K6AlSb3 in P21/m, 121Sb Mössbauer spectrum
functional: r2SCAN+rVV10
site-averaged isomer shift δ<sub>IS</sub> (rel. to InSb): 0.99 mm/s